DFT results

Calculations on Y6Se11 (C222) with r²SCAN yield a shear modulus of 44 GPa and a Young's modulus of 112 GPa.
With HSEsol, we obtain for Cs2AgBi (P63/mmc) a density of 5.78 g/cm³ and an energy above competing phases of 101 meV/atom.
Calculations on monoclinic strontium metavanadate (SrV2O6) (C2/m, no. 12) with r2SCAN+rVV10 yield a bulk modulus of 43 GPa.
With r2SCAN+U, we obtain for Li4Mo5F19 (C2/c) a largest atomic moment of 1.71 μB, a magnetisation of 0.00 T and a lead of parallel spins over the best other order of -2 meV per magnetic atom.
With r²SCAN, we obtain for monoclinic sodium hafnate (Na2HfO3) (C2/m, no. 12) a density of 6.17 g/cm³, an energy above competing phases of -100 meV/atom and a cohesive energy of 5.69 eV/atom.
With HSE06, we obtain for BiCd2I7 (C2) a calculated band gap of 3.62 eV.
With r²SCAN, we obtain for Y2ThSi3 (Cmcm) a calculated band gap of 0.00 eV.
Calculations on triclinic Al4 Mg2 S5 Te3 (P1, no. 1) with r²SCAN yield a volume of 26.1 Å³ per atom.
With r²SCAN, we obtain for monoclinic Be1 Cs2 Cu1 F6 (Pc, no. 7) a volume of 18.8 Å³ per atom.
Calculations on cubic Mn1 N1 Ti3 (Pm-3m, no. 221) with r²SCAN yield a calculated band gap of 0.00 eV.
With r²SCAN, we obtain for cubic Ge3 Y1 (Pm-3m, no. 221) an energy of formation of -0.33 eV per atom.
With r²SCAN, we obtain for tetragonal Al1 Cd1 Pd6 (P4/mmm, no. 123) a net moment of 0.00 μB per atom.